Simulation summary

Q: What does r2SCAN give for triclinic MoSb2O6 in P-1?
A: The occupation n_4d per Mo atom is 3.4, the mean energy of the filled molybdenum 4d states measured from the valence band edge is -4.96 eV, the occupation n_5s per Sb atom is 1.6, the mean energy of the filled antimony 5s states measured from the valence band edge is -5.84 eV, the occupation n_5p per Sb atom is 1.5 and the mean energy of the filled antimony 5p states measured from the valence band edge is -3.53 eV.

Q: What does r2SCAN give for monoclinic Sr6Au3Zn in P2_1/m?
A: The occupation n_5d per Au atom is 9.9, the occupied Au 5d band centre relative to EF is -4.72 eV, the occupation n_3d per Zn atom is 10 and the occupied Zn 3d band centre relative to EF is -7.38 eV.